Computed values

* Na3BiS4 (P63/mmc): r2SCAN+rVV10 net magnetic moment μ 0.0 μB per atom
* Pt6PrB2 (No. 166): r2SCAN meta-GGA (remark: 4f moments left out) net magnetic moment μ 0.0 μB per atom
* α-Na3SbS4: r2SCAN+rVV10 net magnetic moment μ 0.0 μB per atom
* CsBaSb (Pnma): r2SCAN+rVV10 net magnetic moment μ 0.0 μB per atom
* VO5N (No. 11): r2SCAN+rVV10 net magnetic moment μ 0.0 μB per atom
* Zn2HgF6 (No. 162): r2SCAN+rVV10 net magnetic moment μ 0.0 μB per atom
* ScOCl (Pmmn): r2SCAN meta-GGA net magnetic moment μ 0.0 μB per atom
* ScGeO2N (C2/m): HSE06 hybrid DFT net magnetic moment μ 0.0 μB per atom
* BaCsAs (No. 129): r2SCAN+rVV10 net magnetic moment μ 0.0 μB per atom
* Ni2YCa2 (No. 148): r2SCAN meta-GGA net magnetic moment μ 0.0 μB per atom
* Rh3PbB2 (R-3m): r2SCAN+rVV10 net magnetic moment μ 0.0 μB per atom
* beta-KSiH3 (Pnma): r2SCAN meta-GGA net magnetic moment μ 0.0 μB per atom
* MoWO6 (No. 4): r2SCAN+rVV10 net magnetic moment μ 0.0 μB per atom
* MnCaLi3N3 (No. 148): r2SCAN meta-GGA net magnetic moment μ 0.0 μB per atom
* CuPtHoSi2 (No. 129): DFT (PBEsol) (remark: 4f moments left out) net magnetic moment μ 0.0 μB per atom
* Pd2Y2O7 (No. 227): r2SCAN meta-GGA net magnetic moment μ 0.0 μB per atom